r²SCAN+rVV10 gives amorphous SiBNH (atomic ratio Si:B:N:H = 15:22:31:32, 2.492 g/cc) (remark: a learned potential made the glass) a pressure of 8.3 GPa.